Within r²SCAN molecular dynamics, the N recoil in cubic BN [F-43m, #216] (PKA bonded to 4 B, 184-atom supercell, 0 K, recoil along [0.75 0.4 1], 54° from the direction to a bonded neighbor, impact parameter 0.9 Å relative to the N atom 2.4 Å ahead) (remark: not checked against measurements; from the kinematics of one head-on collision with a free atom) is found to have a threshold Xe ion energy for any lasting displacement damage of 89.3 eV and an E_min of electrons to transfer E_d (any surviving defect) of 170 keV. The Sb recoil in Sb2Te3 (tetradymite structure, primary knock-on atom coordinated by 6 Te, 140-atom simulation cell at 0 K with the r2SCAN+rVV10 lattice, Miller-Bravais recoil direction [-1 0.13 0.87 0.07], 18° from the nearest bond direction, straight-line path passing 0.9 Å from the Te atom 2.8 Å ahead) was studied in r²SCAN molecular dynamics (remark: not checked against measurements; from the kinematics of one head-on collision with a free atom), where its threshold Xe ion energy for any lasting displacement damage equals 31.1 eV and its E_min of electrons to transfer E_d (any surviving defect) equals 912 keV.